Calculated properties

H-doped β-Ga2O3 (C2/m, 2.78% of O sites substituted, 1.6×10²¹ cm⁻³), periodically repeated neutral dopants, site with 3 Ga neighbors (1 tetrahedrally coordinated), r2SCAN lattice constants of the pristine host, site symmetry m, no SOC by r2SCAN (remark: the same calculation in HSE06 missed its lab check; another form is close in energy, and other methods may prefer it) => optical effective mass along a (undoped host with as many electrons in rigid bands) 0.501 m_e, optical effective mass along b (undoped host with as many electrons in rigid bands) 0.479 m_e, optical effective mass normal to a and b (undoped host with as many electrons in rigid bands) 0.475 m_e
unsaturated Si bond on an Si atom bonded to one Ge, one O and one Si near the interface of HfO2/SiO2 on Si0.75Ge0.25(001) with the in-plane lattice constant of Si, 0.6 Å into the Si0.75Ge0.25 from interface 1, the upper (001) face of Si0.75Ge0.25 against SiO2, total charge 0, reaction: Si-H + HCl → Si-Cl + H2 by HSE06 + transition-state theory with a kT/h prefactor (remark: one path at one site in one model; not checked against measurements) => log10 of the zero-point-corrected forward rate per second (at 125 °C) -20.1, log10 of the zero-point-corrected forward rate per second (at 400 °C) -6.4, log10 of the zero-point-corrected reverse rate per second (at 125 °C) -13.9, log10 of the zero-point-corrected reverse rate per second (at 400 °C) -2.7
polar Pca2₁ phase of ZrO2 with 18.8 cat.% Lu and compensating vacancies on 4.69% of O sites, stress-free, Zr26Lu6O61 SQS supercell, one configuration by r2SCAN+rVV10 (remark: not checked against measurements; the polar phase is strongly distorted) => Hill bulk modulus 199 GPa, Hill shear modulus 85 GPa
amorphous In-Ga-Zn oxide (In:Ga:Zn = 4:2:3), In atom (bonded to 6 O; 2.85 Å from the defect) at interstitial H (charge +1; as a hydroxyl; nearest metals Zn at 2.3 Å, Zn at 2.4 Å, In at 2.7 Å, In at 2.8 Å and Ga at 2.9 Å) by r2SCAN (remark: not checked against measurements; a learned potential made the glass; the structure isn't a minimum in HSE06; includes a lasting rearrangement of the glass; without the cell's charged background, about 0.2 eV higher per unit of positive charge; with the core hole its sign may differ) => initial-state In 1s binding-energy shift (relative to its element's mean in the defect-free film) 0.07 eV, initial-state In 1s binding-energy shift (relative to the same atom without the defect) 0.19 eV